Simulation summary

We ran r2SCAN+rVV10 on NaPrTe2 (R-3m) (remark: 4f levels left out) and found that its computed band gap is 1.38 eV.
When Ca2CdIn(OH)S4 (P-3m1) is calculated with HSEsol, the computed band gap is 2.84 eV.